Computed values

[HSE03] indium gallium aluminum phosphide In2GaAlP4 (R3m), neutral antisite Ga on the Al sublattice, simulation box of 32 atoms: calculated widest band gap in the vicinity of the Fermi level = 1.509 eV, calculated energy gap between occupied and unoccupied states = 1.509 eV; vs lab value: undoped Al0.25Ga0.25In0.5P (alloy, F-43m): band gap = 2.25 eV (disordered alloy, at direct-indirect crossover composition)
[DFT-PBEsol] CsKH2F4 (I422), (001) biaxial strain, ε_∥ = -1.5%: calculated widest band gap in the vicinity of the Fermi level = 6.481 eV, calculated energy gap between occupied and unoccupied states = 6.481 eV
[DFT-PBE] tetragonal PbTiO3 (P4mm), neutral Ti vacancy, 30-atom cell: calculated widest band gap in the vicinity of the Fermi level = 1.480 eV, calculated energy gap between occupied and unoccupied states = 0.000 eV
[DFT-PBE] ordered Mg0.8Cd0.2Se (Cm), neutral antisite Cd on the Mg sublattice (site 3 of 4), simulation box of 30 atoms: calculated widest band gap in the vicinity of the Fermi level = 1.584 eV, calculated energy gap between occupied and unoccupied states = 1.584 eV